[r2SCAN] NbV₂Ga₂ (space group P4/mbm): electronic density of states near the Fermi level (within about 0.4 eV) = 0.541 states/eV per atom
[r2SCAN+rVV10] BaSrMg₂Bi₄ (space group I4mm), Sb_Bi center (site 2 of 3), 1-in-20 replacement: energy of substitution = -0.35 eV
[MS2] GaAl₃As₄ (space group I4̄2m), Va_Al× center (site 2 of 2), 32 atoms per supercell, pure elements as reference (remark: doubtful: it includes the strain energy of another functional's geometry): energy of formation = 4.37 eV
[PET-OMat-S (machine-learned potential)] L12 TiPt₃ (space group Pm3̄m), Al_Pt center, 1-in-24 replacement: energy of substitution = -0.08 eV